clean TiN(100), reaction [C6H5N]H* + Si2Cl6 → [C6H5N]Si(SiCl3)Cl2* + HCl at a full inhibitor layer of aniline (bound by aniline → C6H6N* + ½ H2; 4.5 per nm²), less one molecule per cell,, A = 1.78 nm² per cell by r2SCAN+rVV10 (remark: not checked against measurements) => reaction energy (from the separated reactants to the separated products) 1.15 eV
non-crystalline HfO2 with 6.7 surface OH groups per square nanometer, reaction Si2H6 → SiH2(SiH3)* + H*, A = 1.19 nm² per cell by optB88-vdW//r2SCAN+rVV10 (remark: not checked against measurements; one patch of a glass that a learned potential made; other bonds change too) => reaction energy (from the separated reactants to the adsorbed products, with the surface annealed) -0.02 eV
α-cristobalite SiO2(101) surface with 4.9 Cl atoms per nm², reaction MoCl5 → MoCl4(Cl)* + Cl* (in which the surface's Si-Cl bond parts, with what it took from the surface in brackets), A = 1.63 nm² per cell by HSE06-D3(BJ)//r2SCAN+rVV10 with a CCSD(T) cluster correction (remark: not checked against measurements) => reaction energy (from the separated reactants to the adsorbed products) -0.51 eV
clean Cu(111) surface, reaction C8H17S* + H2O → OctSH + OH* at a full inhibitor layer of 1-octanethiol (bound by OctSH → C8H17S* + ½ H2; 6.1 per nm²), A = 1.48 nm² per cell by optB88-vdW//r2SCAN+rVV10 (remark: r2SCAN+rVV10 missed its lab check on layers' densities and losses) => reaction energy (from the separated reactants to the adsorbed products) 0.77 eV, reaction energy (from the separated reactants to the separated products) 2.65 eV, reaction energy (from the separated reactants to the separated products, with the surface annealed) 2.46 eV, desorption energy of the gaseous product 1.87 eV